First-principles data

Li6Ca3MgP2N8 (Pm, no. 6)
functional: a fit to the RPA's screening (on r2SCAN's bands)
range-separation parameter of the model dielectric function: 1.36 Å⁻¹

Ca2MgSn2S5 (R-3m)
functional: a fit to the RPA's screening (on r2SCAN's bands)
range-separation parameter of the model dielectric function: 1.24 Å⁻¹

Si2AsH4 (R-3, no. 148)
functional: a fit to the RPA's screening (on r2SCAN's bands)
range-separation parameter of the model dielectric function: 0.90 Å⁻¹

HgZn6O7 (R3)
functional: a fit to the RPA's screening (on r2SCAN's bands)
range-separation parameter of the model dielectric function: 1.33 Å⁻¹

BaCaMgH6 (R3)
functional: a fit to the RPA's screening (on r2SCAN's bands)
range-separation parameter of the model dielectric function: 1.15 Å⁻¹

NiAs-type MgTe (P63/mmc)
functional: a fit to the RPA's screening (on r2SCAN's bands)
range-separation parameter of the model dielectric function: 1.18 Å⁻¹

Bi4Si3O12 (I-43d)
functional: a fit to the RPA's screening (on r2SCAN's bands)
range-separation parameter of the model dielectric function: 1.31 Å⁻¹

ordered Mg0.5Zn0.5S (I-42d, no. 122)
functional: a fit to the RPA's screening (on r2SCAN's bands)
range-separation parameter of the model dielectric function: 1.23 Å⁻¹

As2Te3 (P21/c, no. 14)
functional: a fit to the RPA's screening (on r2SCAN's bands)
range-separation parameter of the model dielectric function: 1.17 Å⁻¹

Cs2BaCaH6 (Fm-3m)
functional: a fit to the RPA's screening (on r2SCAN's bands)
range-separation parameter of the model dielectric function: 1.15 Å⁻¹

ordered In0.75Ga0.25N (I-42m, no. 121)
functional: a fit to the RPA's screening (on r2SCAN's bands)
range-separation parameter of the model dielectric function: 1.33 Å⁻¹

InGeSe3 (P-31m, no. 162)
functional: a fit to the RPA's screening (on r2SCAN's bands)
range-separation parameter of the model dielectric function: 1.21 Å⁻¹

Al2Te2O9 (R-3c)
functional: a fit to the RPA's screening (on r2SCAN's bands)
range-separation parameter of the model dielectric function: 1.47 Å⁻¹

CdAl2SnN4 (Pc, no. 7)
functional: a fit to the RPA's screening (on r2SCAN's bands)
range-separation parameter of the model dielectric function: 1.37 Å⁻¹